Calculated properties

Within r²SCAN, the La-on-Si substitutional center near the interface of SiO2 with the polar basal planes of 4H-SiC (3.0 Å into the amorphous SiO2 from interface 2, the C face, (000-1), of 4H-SiC against SiO2, at a site bonded to 1 C + 3 O) (remark: one site in one model; shallow levels aren't counted; includes a wider rearrangement of the stack) is found to have a stable charge state at the VBM of 4H-SiC of 1 e and a stable charge state for EF at the 4H-SiC conduction band minimum of -1 e.